Crystal, Symmetry, Theory, Result
La6SiN4, Cmcm, r2SCAN, avg. Bader charge (La) 1.52 e; avg. Bader charge (Si) -1.81 e; avg. Bader charge (N) -1.83 e
Cu4ScSe4, I-42m, r2SCAN, avg. Bader charge (Cu) 0.38 e; avg. Bader charge (Sc) 1.62 e; avg. Bader charge (Se) -0.78 e
RaNiCm2O5, Immm, r²SCAN+U, avg. Bader charge (Ra) 1.58 e; avg. Bader charge (Ni) 1.25 e; ⟨q_Bader⟩(Cm) 2.03 e; avg. Bader charge (O) -1.38 e
La7CoBr12, R-3, r²SCAN+rVV10, avg. Bader charge (La) 1.57 e; avg. Bader charge (Co) -2.13 e; avg. Bader charge (Br) -0.74 e
MnCoSb, Fm-3m, r2SCAN, avg. Bader charge (Mn) 0.68 e; avg. Bader charge (Co) -0.41 e; avg. Bader charge (Sb) -0.28 e
C12H14N6Ni, P-1, r²SCAN+rVV10, avg. Bader charge (Ni) 0.79 e; avg. Bader charge (C) 0.32 e; avg. Bader charge (N) -1.37 e; avg. Bader charge (H) 0.25 e
LaMgAgAu, F-43m, r2SCAN, avg. Bader charge (La) 1.48 e; avg. Bader charge (Mg) 1.41 e; avg. Bader charge (Ag) -1.15 e; avg. Bader charge (Au) -1.74 e
ScCm2NbO7, Imma, r2SCAN, avg. Bader charge (Sc) 2.13 e; ⟨q_Bader⟩(Cm) 2.15 e; avg. Bader charge (Nb) 2.91 e; avg. Bader charge (O) -1.33 e
wurtz-kesterite Li2CoSnS4, -, r2SCAN, avg. Bader charge (Li) 0.89 e; avg. Bader charge (Co) 0.97 e; avg. Bader charge (Sn) 1.60 e; avg. Bader charge (S) -1.08 e
Nb5GaGe2, I4/mcm, r2SCAN, avg. Bader charge (Nb) 0.68 e; avg. Bader charge (Ga) -1.07 e; avg. Bader charge (Ge) -1.17 e
Ba2SrWO6, R-3, r2SCAN, avg. Bader charge (Ba) 1.60 e; avg. Bader charge (Sr) 1.59 e; avg. Bader charge (W) 3.14 e; avg. Bader charge (O) -1.32 e
BaEr2ZnO5, Pnma, r2SCAN, avg. Bader charge (Ba) 1.54 e; avg. Bader charge (Er) 2.15 e; avg. Bader charge (Zn) 1.24 e; avg. Bader charge (O) -1.42 e
PrFeSi, P4/nmm, r2SCAN, avg. Bader charge (Pr) 1.25 e; avg. Bader charge (Fe) -0.11 e; avg. Bader charge (Si) -1.14 e
FeIr5, P4/mmm, r2SCAN, avg. Bader charge (Fe) 0.72 e; avg. Bader charge (Ir) -0.14 e
TiV5C6, C2/m, r2SCAN, avg. Bader charge (Ti) 1.76 e; avg. Bader charge (V) 1.62 e; avg. Bader charge (C) -1.64 e
Ba3CaGa3, P6_3/mmc, r2SCAN, avg. Bader charge (Ba) 0.98 e; avg. Bader charge (Ca) 1.11 e; avg. Bader charge (Ga) -1.35 e
Ba3Sr2In4, P-3m1, r2SCAN, avg. Bader charge (Ba) 1.00 e; avg. Bader charge (Sr) 1.24 e; avg. Bader charge (In) -1.37 e
LaIr4Ga, P6/mmm, r2SCAN, avg. Bader charge (La) 1.69 e; avg. Bader charge (Ir) -0.54 e; avg. Bader charge (Ga) 0.49 e
RhBi4Te, C2/c, r²SCAN+rVV10, avg. Bader charge (Rh) -0.66 e; avg. Bader charge (Bi) 0.31 e; avg. Bader charge (Te) -0.57 e
Co3Ge2Si, P1, r2SCAN, avg. Bader charge (Co) -0.22 e; avg. Bader charge (Ge) 0.14 e; avg. Bader charge (Si) 0.39 e
Sc3O2N, Immm, r2SCAN, avg. Bader charge (Sc) 1.72 e; avg. Bader charge (O) -1.55 e; avg. Bader charge (N) -2.04 e
Ca3Cu4Zn2, C2/m, r2SCAN, avg. Bader charge (Ca) 1.36 e; avg. Bader charge (Cu) -0.80 e; avg. Bader charge (Zn) -0.44 e
Rb2NbSe2S, C2/m, r²SCAN+rVV10, avg. Bader charge (Rb) 0.82 e; avg. Bader charge (Nb) 1.59 e; avg. Bader charge (Se) -1.08 e; avg. Bader charge (S) -1.07 e
Cs2Li2SiSe4, P-1, r²SCAN+rVV10, avg. Bader charge (Cs) 0.80 e; avg. Bader charge (Li) 0.88 e; avg. Bader charge (Si) 2.22 e; avg. Bader charge (Se) -1.39 e